When a Zn atom (bonded to 4 O; 3.96 Å from the defect) at an O vacancy with one H 2.2 Å away (charge -1; as H on metal; the missing O was bonded to 1 Ga and 2 Zn; the metals nearest to the vacant site are Zn at 1.6 Å, Ga at 1.7 Å, Zn at 1.7 Å, Zn at 2.7 Å and Zn at 3.3 Å) in am-InGaZnO4 is calculated with r²SCAN (remark: such values missed their lab check; a learned potential made the glass; it may ionize in a larger cell; metals trap two of the electrons, and in HSE06 such forms are almost never as stable as charge +1), the electric quadrupole interaction constant C_Q(⁶⁷Zn) is 29.2 MHz and the EFG asymmetry parameter η is 0.31.